First-principles data

A zirconium-on-scandium substitution in AlIn2ScN4 in Amm2, orthorhombic (1-in-4 replacement) was studied in r2SCAN+D3(BJ), where its substitution energy equals 0.93 eV. Within HSE06 hybrid DFT, Sn substituting for Zr (next to 3 C and 3 N) in Hf5Zr2C3N4 in Cm (1 in 6) (remark: doubtful: it includes the strain energy of another functional's geometry) is found to have a substitution energy of 6.31 eV. Within DFT (PBEsol), a beryllium-on-silicon substitution in monoclinic Sr2SiO4 (1-in-4 replacement) is found to have a substitution energy of 5.96 eV. An iridium-on-cobalt substitution (site 1 of 8) in Co2VNbGe2 in Pm, monoclinic (1-in-16 replacement) was studied in DFT (PBEsol), where its substitution energy equals 0.37 eV. Within r2SCAN meta-GGA, an antimony-on-yttrium substitution in scheelite-type VYO4 (1-in-4 replacement) is found to have a substitution energy of 7.69 eV. A magnesium-on-copper substitution (next to 4 Al and 4 Cu) in D03 AlCu3 (1-in-24 replacement) was studied in MACE-MPA-0 (machine-learned potential), where its substitution energy equals 0.56 eV. A bismuth-on-lead substitution (4-fold site) in Pb7F12Br2 in P-6, hexagonal (1-in-14 replacement) was studied in HSE06 hybrid DFT (remark: doubtful: the cell's symmetry or starting geometry may have kept it from a lower structure), where its substitution energy equals 2.20 eV. An iron-on-manganese substitution in MnMgC2O6 in R-3, rhombohedral (1-in-4 replacement) was studied in r2SCAN+rVV10 (remark: doubtful: the run may have ended in a false, metastable or unconverged electronic or spin state), where its substitution energy equals 1.94 eV. Eu substituting for La in hexagonal La2O3 in P-3m1 (1 in 18) was studied in DFT (PBEsol), where its substitution energy equals 1.43 eV. Within r2SCAN meta-GGA, a gallium-on-tin substitution in SnTl2MgS4 in I-42m, tetragonal (1-in-4 replacement) is found to have a substitution energy of 0.22 eV. Within DFT (PBEsol), a cobalt-on-gallium substitution in ZnGaInO4 in R3m, rhombohedral (1-in-4 replacement) is found to have a substitution energy of 3.12 eV. A cobalt-on-silicon substitution in CaF2-type NiSi2 (1-in-32 replacement) was studied in PET-OMat-S (machine-learned potential), where its substitution energy equals -0.42 eV. Within MACE-MPA-0 (machine-learned potential), an antimony-on-sulfur substitution in 2H-TaS2 in P63/mmc, hexagonal (1-in-16 replacement) (remark: doubtful: it includes the strain energy of another functional's geometry) is found to have a substitution energy of 1.57 eV. A gallium-on-cadmium substitution (site 1 of 3) in Zn3Cd3Se2Te4 in P3m1, trigonal (1-in-12 replacement) was studied in r2SCAN meta-GGA, where its substitution energy equals 0.99 eV. Bi substituting for Pb in La2PbTiO6 in R3 (1 in 4) was studied in r2SCAN meta-GGA, where its substitution energy equals 1.13 eV. Ge substituting for Te in rock-salt SnTe in Fm-3m (1 in 16) was studied in DFT (PBEsol) (remark: doubtful), where its substitution energy equals 1.44 eV. Within r2SCAN+SOC, B substituting for Ga (site 5 of 5) in Ga5AlAsSb5 in Pm (1 in 20) (remark: doubtful: it includes the strain energy of another functional's geometry) is found to have a substitution energy of 2.27 eV. A lanthanum-on-barium substitution in Cr2Ba3S6 in R-3c, rhombohedral (1-in-12 replacement) was studied in BEEF-vdW (remark: not the ground state; doubtful: it includes the strain energy of another functional's geometry), where its substitution energy equals -0.45 eV. A bismuth-on-tellurium substitution (next to 3 Sc) in Sc2GeSb2Te7 in P-3m1, trigonal (1-in-21 replacement) was studied in rVV10 (remark: doubtful), where its substitution energy equals 1.92 eV. An indium-on-mercury substitution in HgCd3Te4 in Amm2, orthorhombic (1-in-4 replacement) was studied in DFT (PBEsol) (remark: doubtful), where its substitution energy equals 0.06 eV. A lutetium-on-niobium substitution (next to 5 Au and 9 Nb) in Au2Nb3 in I4/mmm, tetragonal (1-in-15 replacement) was studied in r2SCAN meta-GGA, where its substitution energy equals -0.31 eV. A manganese-on-palladium substitution in L12 Pd3Fe (1-in-24 replacement) was studied in r2SCAN meta-GGA, where its substitution energy equals -0.41 eV. Within DFT (PBEsol), a tin-on-germanium substitution (site 1 of 2) in Ge3Si3N8 in P3, trigonal (1-in-6 replacement) is found to have a substitution energy of 1.40 eV. A titanium-on-zirconium substitution (site 2 of 2) in Zr2HfSrN4 in R3m, rhombohedral (1-in-8 replacement) was studied in DFT (PBEsol), where its substitution energy equals 0.65 eV.